V2AlO4 (vanadium aluminum oxide) (space group I4_1/amd), neutral Al antisite on the vanadium site, 28-atom supercell, referenced to the pure elements; DFT (r2SCAN) (remark: doubtful: it includes the strain energy of another functional's geometry); ΔEf -1.0 eV
HgCdSTe (space group P-4m2), Cl-on-S substitution, on 1 of 8 sublattice sites; PET-OMat-S (machine-learned potential); substitutional energy -0.8 eV